Calculated properties

compound; symmetry; case; method; remark; result
amorphous gallium zinc oxide with an atomic Ga:Zn ratio of 1:2; -; "O vacancy (charge +1; the missing O was bonded to 4 Zn; nearest metals Zn at 1.8 Å, Zn at 2.2 Å, Zn at 2.2 Å, Zn at 2.5 Å and Zn at 3.3 Å)"; DFT-r2SCAN; "not checked against measurements; a learned potential made the glass; it may ionize in a larger cell; this form is never the stable one in HSE06"; "square root of the second central moment of the full EPR spectrum due to In, Ga and H hyperfine interactions 5.3 mT; rms EPR linewidth ΔB_rms (whole pattern, In, Ga and H hyperfine structure, top-contributing nucleus left out) 3.4 mT; spin participation number divided by the number of atoms in the cell (N ≈ 160) 0.109"
hydroxylated monoclinic HfO2(-111) surface (2.3 terminal OH/nm², 2.3 bridging OH/nm²); -; "surface Hf atom (bonded to 6 O, and to S of the adsorbate; 1.8 Å below the adsorbate-free surface's top heavy atom) beside intact adsorbed HexSH, adsorbate coverage of 0.76 per nm²"; r2SCAN on r2SCAN+rVV10 geometries; -; "Bader atomic charge q(Hf) in the electronic ground state 2.62 e; QTAIM charge of Hf in the presence of the core hole, including the hole's charge 2.73 e"
Mo(110), with half a layer of O in threefold hollows (2×1); -; butanethiol adsorbed, 1.12 nm² cell; r2SCAN+rVV10; not checked against measurements; molecular E_ads, negative for exothermic adsorption -1.45 eV
PhSH adsorbed on amorphous SiO2 with 4.1 F per nm²; -; adsorbed as the whole molecule, 0.69 per square nanometre; ωB97M-V//r2SCAN+rVV10; "not checked against measurements; one small patch, and a learned potential made the glass; the surface is metastable, as it has a lower form"; E_slab+ads − E_slab − E_ads,free -0.75 eV
the gas-phase dissociation Mo(CO)2(CNMe) → Mo(CO)2 + CNMe; -; CNMe: methyl isocyanide; PBE0-D3(BJ)//ωB97X-D3(BJ); "not checked against measurements; a ground state's spin is unsure"; bond dissociation energy D_0 2.63 eV
cubic SiC (3C, F-43m) with 3.12% of the carbon atoms replaced by tellurium (1.5×10²¹ cm⁻³); -; neutral dopants arranged periodically, fixed undoped r2SCAN cell, without spin-orbit interaction; TASK on r2SCAN geometries; not checked against measurements; "E_F − E_C (rigid-band approximation, undoped host at the same electron concentration) 1.031 eV; DOS at the Fermi level in the rigid-band approximation (undoped host, same electron density) 5.2e+21 per eV per cm³"
gas-phase reaction Si(OtBu)4 + HF → SiF(OtBu)3 + tBuOH; -; -; ωB97M(2)//PBE0-D3(BJ); not checked against measurements; ΔH_298K for the reaction -32.3 kJ mol⁻¹
non-crystalline Al2SiO5; -; reaction Si-O + H2O → Si-OH + H-O of one molecule with one Si-O bond, scission of a representative 1.61 Å bond, with 4 O around the attacked silicon and 2 Si subtending 144° at the leaving oxygen; r2SCAN+rVV10; a learned potential made the glass; zero-point vibrational energy correction to the reaction energy (isolated molecule and bare glass as reactants) 0.12 eV
Pd at the Σ5 symmetric tilt grain boundary on the (210) plane with [001] tilt axis in fcc Cu; -; one impurity atom per 0.86 nm²; RPBE; only its sign in r2SCAN was checked against measurements; Rice-Wang strengthening energy per solute atom (positive = strengthening, negative = embrittling), solute in its most stable site on either fracture surface 0.20 eV
pristine TiN(100); -; "reaction [C4H10O3Si]H* + Ru(EtCp)2 → [C4H10O3Si]Ru(EtCp)* + EtCpH (Ru(EtCp)2 = bis(ethylcyclopentadienyl)ruthenium) at a full inhibitor layer of butyltrihydroxysilane (bound by Si(nBu)(OH)3 → SiC4H11O3* + ½ H2; 5.6 per nm²), A = 1.78 nm², P = 10 Pa"; transition-state theory on r2SCAN+rVV10; "not checked against measurements; from a constrained structure, not a true saddle; its electronic state is in doubt; the final products' energy is unknown; with estimated vibrations"; "common logarithm of the net per-site reaction rate in s⁻¹ at 150 °C, competition from other reactions ignored -98.6; common logarithm of the net per-site reaction rate in s⁻¹ at 250 °C, competition from other reactions ignored -79.9; common logarithm of the net per-site reaction rate in s⁻¹ at 350 °C, competition from other reactions ignored -67.2"
a free-standing (011) film of 7 cation layers cut from antipolar orthorhombic (Pbca) Hf0.5Zr0.5O2; -; indexed on a 10.0 × 5.2 × 5.1 Å cell, Hf and Zr in alternate planes, bare; one-shot HSE06 on r2SCAN+rVV10 orbitals and geometries; not checked against measurements; "surface energy per unit area (mean of both faces) 1.68 J/m2; energy with respect to the bulk monoclinic (P21/c) phase 602.8 meV per cation; total energy of the corresponding bulk phase relative to the bulk m-phase (P21/c) 54.8 meV per cation"
amorphous InGaZnO4 (a-InGaZnO4); -; "Ga atom (neighbours O at 1.78, 1.81 and 1.90 Å; nearest metal Zn at 2.77 Å; 1.73 Å from the defect) with the most spin in its sphere at an O vacancy (charge +1; the missing O was bonded to 2 Ga and 1 Zn; nearest metals Ga at 1.7 Å, Ga at 1.8 Å, Zn at 2.0 Å, In at 3.7 Å and Zn at 3.8 Å)"; HSE06 on r2SCAN geometries; "a learned potential made the glass; this form is never the stable one in HSE06"; "s-like net spin within the atom's PAW radius 0.059 electrons; p-projected spin density integrated over the atomic PAW sphere 0.082 electrons; local d spin magnetization in the PAW sphere 0.010 electrons"
bare ruthenium(0001) versus amorphous Al2O3, OH coverage 7.2 nm⁻²; -; "initial uptake of isopropoxodimethylaluminium after the inhibitor aniline (100 Pa; a layer with a one-molecule gap in each cell wherever it stays), partial pressure of the precursor: 10 Pa"; transition-state theory on optB88-vdW//r2SCAN+rVV10 (no better than guessing on published processes); "r2SCAN+rVV10 missed its lab check on sticking probabilities; first steps on ideal surfaces, not a film's selectivity; one patch of a glass that a learned potential made; the slab has a lower form; this approach missed its lab check on selectivity; uptake on Ru(0001) may be too high"; base-10 logarithm of the uptake rate on Ru(0001) relative to Al2O3 at 150 °C 0.0
Si; -; carbon–nitrogen complex (C_i–N_Si), charge -1, C1 symmetry, local vibrational mode: the highest of 5; PBEsol at r2SCAN's lattice; -; harmonic mode frequency ω (64-site supercell, Brillouin zone sampled at one point) 839 1/cm
bcc W(110) / 3 atomic planes of N-terminated rock-salt TiN(111) / fcc Cu(111) junction; -; bottom-up layer order, 10:9:12 surface meshes in the common cell, largest strain 2.2%, in-plane misorientation of close-packed rows 0° between layers 1 and 2 and 29° between layers 2 and 3; PBEsol+SOC + Landauer transport; "the same calculation in r2SCAN missed its lab check on sharp joins of pure metals; an idealized interface"; "RA 6.27 fΩ m²; mean electron reflection probability for incidence from the lower W 82.7 %; mean electron reflection probability for incidence from the upper Cu 87.8 %; Landauer conductance per unit area 0.1360 ×10¹⁵ S/m²"
amorphous indium zinc oxide with an atomic In:Zn ratio of 1:5; -; O atom (bonded to 2 In and 2 Zn at 1.96 to 2.30 Å), undefected host, quenched structure no. 2; DFT-r2SCAN; "such values missed their lab check; a learned potential made the glass"; "C_Q (e²qQ/h) of ¹⁷O 1.68 MHz; EFG asymmetry parameter η 0.40"
C_O in the Mo(110)/a-Al2O3/Mo(110) stack with 6.2 excess O per nm²; -; mixed Al/Mo site (1 Al, 3 Mo), 0.9 Å from the electrode's outermost plane at interface 1, 8.9×10¹³ cm⁻²; DFT-PBEsol; "one site in one model; the defect moves or rebonds away from this site; includes another atom's leaving its site"; "change in the electrode's Bader electron count caused by the defect -0.30; QTAIM atomic charge of C -1.71 e"
the reaction cyclo[C(C(CH2)2)CCHC(CH3)CHCH]* → cyclo[C(C(CH)(CH2))CCHC(CH3)CHCH]* + H* on Ru(10-15); -; -; rev-vdW-DF2; this method missed its lab check; activation barrier relative to the adsorbed reactant 0.45 eV
amorphous Si3N4 with 4.3 NH2 and 4.3 NH per nm²; -; "reaction N-H* + TiCl4 → N-TiCl3* + HCl at a full inhibitor layer of acetic acid (bound by AcOH + NH2* → C2H3O2* + NH3; 4.3 per nm²), 1.16 nm² cell"; r2SCAN+rVV10; "one patch of a glass that a learned potential made; the slab has a lower form"; "reacting H···Cl separation at the transition state 1.44 angstrom; reacting Ti···N separation at the transition state 1.96 angstrom; reacting N···H separation at the transition state 1.47 angstrom; reacting Ti···Cl separation at the transition state 3.22 angstrom"
N DB with two Si back bonds near the Si3N4/(001) Si interface; -; 0.1 Å into the Si from interface 2, total charge 0, reaction: N• + H2 → N-H + H; HISS; "one path at one site in one model; the released atom ends up bonded, not free; not checked against measurements"; activation barrier in the forward direction 0.17 eV
rhombohedral Mo6S8Sb; R-3, No. 148; relaxed using the r2SCAN functional; DFT-PBEsol; -; "Sharvin conductance per unit area through the (0001) plane 0.238 ×10¹⁵ S/m²; Sharvin conductance per unit area through the (10-10) plane 0.133 ×10¹⁵ S/m²; Sharvin conductance per unit area through the (11-20) plane 0.131 ×10¹⁵ S/m²; Sharvin conductance per unit area through the (10-11) plane 0.173 ×10¹⁵ S/m²"
gaseous Hf(NEtMe)3⁺; -; singlet, rearranged, cation of: tris(ethylmethylamido)hafnium; ωB97X-D3(BJ); -; ZPVE 9.065 eV
Y2O3(111) (bixbyite, Ia-3, fluorinated surface, 3.1 F/nm²); -; reaction Y(acac)* + F* + Sn(acac)2(g) → Y(acac)2* + SnF(acac)(g) at a top Y atom (originally bonded to 3 O and 3 F), 1.94 nm² surface cell; HSE06-D3(BJ)//r2SCAN+rVV10; "not checked against measurements; a state may be metastable"; reaction energy of the ligand's uptake -0.18 eV
a-In–Ga–Zn–O with cation ratio In:Ga:Zn = 1:4:1; -; "O atom (of a hydroxyl; neighbours Ga at 1.85 Å (which has 4 O), In at 2.11 Å (5 O); H at 1.020 Å; 1.02 Å from the defect) at interstitial H (charge +1; as a hydroxyl; nearest metals In at 2.4 Å, Ga at 2.5 Å, Ga at 2.6 Å, Ga at 2.8 Å and Ga at 3.0 Å)"; HSE06 on r2SCAN geometries; "such values missed their lab check; a learned potential made the glass"; "C_Q (e²qQ/h) of ¹⁷O 5.67 MHz; EFG asymmetry parameter η 0.51"